DFT results

Ti3Ru4Al (Pmmm), neutral Ti vacancy (14-fold site), 32-atom cell, from the pure elements
functional: PET-OMat-S (machine-learned potential)
E_f: 4.4 eV

ScIr2Ga4 (R-3m), neutral Ga vacancy (11-fold site), vs. pure elements, 49 atoms/cell
functional: r²SCAN
E_f: 1.6 eV

Mg2TaAlB8 (P6/mmm), neutral Ta vacancy, vs. pure elements, 48 atoms/cell
functional: PET-OMAD-S (machine-learned potential)
E_f: 3.9 eV

In4Ga4As3Sb5 (Pmm2), neutral Sb vacancy (site 5 of 5), vs. pure elements, 32 atoms/cell
functional: r²SCAN
remark: doubtful
E_f: 2.5 eV

LaIrCu (C2/m), neutral Ir vacancy, 36-atom cell, from the pure elements
functional: BLYP
remark: doubtful: it includes the strain energy of another functional's geometry
E_f: 1.9 eV

HfTi5Nb2N8 (I4/mmm), neutral N vacancy (next to 1 Hf, 2 Nb and 3 Ti), vs. pure elements, 32 atoms/cell
functional: PET-MAD-S 1.6 (machine-learned potential)
E_f: 2.0 eV

Rb2KTeH (P4/mmm), neutral Te vacancy, vs. pure elements, 40 atoms/cell
functional: TM
remark: doubtful: it includes the strain energy of another functional's geometry
E_f: 4.0 eV

Au7AgIn6Sn2 (Pmm2), neutral Au-on-In antisite (site 4 of 4), 32-atom cell, from the pure elements
functional: r²SCAN
E_f: 0.7 eV

CsRbMg2Bi2 (P4mm), neutral Bi vacancy (site 2 of 2), vs. pure elements, 48 atoms/cell
functional: HSE06
remark: doubtful: it includes the strain energy of another functional's geometry
E_f: 3.2 eV

Fe3Ga (Pm-3n), neutral Fe on the Ga site, 32-site supercell, μ_Ga at the Ga-rich limit
functional: r²SCAN
E_f: 0.6 eV

ScAg8 (I4/mmm), neutral Sc interstitial, 27-atom cell, Ag-rich
functional: r²SCAN
E_f: 4.4 eV

Ca2PtPd3Al4 (P-4m2), neutral Pt vacancy, 40-atom cell, from the pure elements
functional: PBEsol
E_f: 2.0 eV

V2CS (R-3m), neutral S vacancy, vs. pure elements, 28 atoms/cell
functional: HSE06
remark: doubtful: it includes the strain energy of another functional's geometry
E_f: 2.0 eV

Ti4WC4N (R-3m), neutral N on the C site (next to 3 Ti and 3 W), vs. pure elements, 40 atoms/cell
functional: MACE-MPA-0 (machine-learned potential)
E_f: -1.0 eV

NiPt (P2/m), neutral Pt on the Ni site (next to 6 Ni and 6 Pt), 36-site supercell, μ_Ni at the Ni-rich limit
functional: r²SCAN
E_f: 0.2 eV

PtAu2 (I4/mmm), neutral Pt vacancy, 27-site supercell, μ_Au at the Au-rich limit
functional: r²SCAN+SOC
remark: doubtful: it includes the strain energy of another functional's geometry
E_f: 0.7 eV